[PBE] TiNbN2 [P-6m2], (11-20) surface, 5.9 Å film: vacuum work function = 3.96 eV
[PBE] Pb, thin (0001)-oriented layer, around 15 angstroms thick, outermost lead swapped out for germanium: vacuum work function = 4.41 eV